First-principles data

When cubic TiV2Mo (Fm-3m, No. 225) is calculated with DFT (r2SCAN), the C44 is 25.92 GPa, the isotropic Poisson ratio (VRH) is 0.409, the vL (polycrystal) is 5.804 km s⁻¹, the polycrystalline shear wave velocity is 2.273 km s⁻¹ and the Debye temperature from elastic wave velocities is 313.4 K.
We ran hybrid DFT (HSE06) on cubic TaIrGe (F-43m, No. 216) and found that its C44 is 114.0 GPa, its isotropic Poisson ratio (VRH) is 0.315, its vL (polycrystal) is 4.976 km s⁻¹, its polycrystalline shear wave velocity is 2.585 km s⁻¹ and its Debye temperature from elastic wave velocities is 330.3 K.
When tetragonal Mg2ScZrAu2In2 (P-4m2, No. 115) is calculated with PET-OMat-S (machine-learned potential), the C44 is 41.52 GPa, the isotropic Poisson ratio (VRH) is 0.362, the vL (polycrystal) is 3.701 km s⁻¹, the polycrystalline shear wave velocity is 1.721 km s⁻¹ and the Debye temperature from elastic wave velocities is 211.0 K.
We ran PET-OMat-S (machine-learned potential) on CsAgH3 (I4/mmm) and found that its C44 is 10.66 GPa, its isotropic Poisson ratio (VRH) is 0.230, its vL (polycrystal) is 2.131 km s⁻¹, its polycrystalline shear wave velocity is 1.262 km s⁻¹ and its Debye temperature from elastic wave velocities is 154.6 K.
We ran MACE-MPA-0 (machine-learned potential) on tetragonal PtNi2Pb (I-4m2, No. 119) and found that its C44 is 25.13 GPa, its isotropic Poisson ratio (VRH) is 0.407, its vL (polycrystal) is 3.561 km s⁻¹, its polycrystalline shear wave velocity is 1.408 km s⁻¹ and its Debye temperature from elastic wave velocities is 191.9 K.
We ran PET-OMat-S (machine-learned potential) on tetragonal Ag5Cu (P4/mmm, No. 123) and found that its C44 is 40.14 GPa, its isotropic Poisson ratio (VRH) is 0.393, its vL (polycrystal) is 3.483 km s⁻¹, its polycrystalline shear wave velocity is 1.465 km s⁻¹ and its Debye temperature from elastic wave velocities is 192.6 K.
When rhombohedral AuCoS2 (R-3m, No. 166) is calculated with SevenNet-l3i5 (machine-learned potential), the C44 is 24.43 GPa, the isotropic Poisson ratio (VRH) is 0.338, the vL (polycrystal) is 4.190 km s⁻¹, the polycrystalline shear wave velocity is 2.073 km s⁻¹ and the Debye temperature from elastic wave velocities is 267.7 K.
We ran PET-OMat-S (machine-learned potential) on rhombohedral KNaLiP (R3m, No. 160) and found that its C44 is 5.85 GPa, its isotropic Poisson ratio (VRH) is 0.240, its vL (polycrystal) is 4.490 km s⁻¹, its polycrystalline shear wave velocity is 2.626 km s⁻¹ and its Debye temperature from elastic wave velocities is 289.8 K.
When tetragonal NbPd3Zn2 (P4/mmm, No. 123) is calculated with MACE-MPA-0 (machine-learned potential), the C44 is 87.66 GPa, the isotropic Poisson ratio (VRH) is 0.321, the vL (polycrystal) is 4.852 km s⁻¹, the polycrystalline shear wave velocity is 2.493 km s⁻¹ and the Debye temperature from elastic wave velocities is 336.3 K.
When BaCaAu2Sb2 (P-3m1) is calculated with hybrid DFT (HSE06), the C44 is 24.69 GPa, the isotropic Poisson ratio (VRH) is 0.252, the vL (polycrystal) is 3.416 km s⁻¹, the polycrystalline shear wave velocity is 1.967 km s⁻¹ and the Debye temperature from elastic wave velocities is 213.7 K.
We ran DFT-PBEsol on cubic SrCaAuAg (F-43m, No. 216) and found that its C44 is 18.93 GPa, its ħω_p (directional average) is 5.750 eV, its direction-averaged resistivity scaling figure of merit (ρ0λ) is 10.48 10⁻¹⁶ Ω m², its isotropic Poisson ratio (VRH) is 0.322, its vL (polycrystal) is 3.084 km s⁻¹ and its polycrystalline shear wave velocity is 1.579 km s⁻¹.
When trigonal Li2BaCaSb2 (P-3m1, No. 164) is calculated with MACE-MPA-0 (machine-learned potential), the C44 is 27.80 GPa, the isotropic Poisson ratio (VRH) is 0.207, the vL (polycrystal) is 4.050 km s⁻¹, the polycrystalline shear wave velocity is 2.461 km s⁻¹ and the Debye temperature from elastic wave velocities is 266.8 K.
When rhombohedral CsLaTe2 (R3m, No. 160) is calculated with PET-OMat-S+D3(BJ) (machine-learned potential), the C44 is 14.58 GPa, the isotropic Poisson ratio (VRH) is 0.286, the vL (polycrystal) is 2.880 km s⁻¹, the polycrystalline shear wave velocity is 1.577 km s⁻¹ and the Debye temperature from elastic wave velocities is 150.3 K.
When trigonal BaTiAs2O8 (P-3m1, No. 164) is calculated with PET-OMAD-S (machine-learned potential), the C44 is 34.70 GPa, the isotropic Poisson ratio (VRH) is 0.315, the vL (polycrystal) is 4.991 km s⁻¹, the polycrystalline shear wave velocity is 2.592 km s⁻¹ and the Debye temperature from elastic wave velocities is 346.8 K.
When trigonal Zr2Sn3S7Se3 (P3m1, No. 156) is calculated with MACE-MPA-0+D3(BJ) (machine-learned potential), the C44 is 9.52 GPa and the isotropic Poisson ratio (VRH) is 0.255.
When tetragonal CaSiO2S (P4mm, No. 99) is calculated with MACE-MPA-0 (machine-learned potential), the C44 is 64.36 GPa, the isotropic Poisson ratio (VRH) is 0.257, the vL (polycrystal) is 8.463 km s⁻¹, the polycrystalline shear wave velocity is 4.839 km s⁻¹ and the Debye temperature from elastic wave velocities is 667.8 K.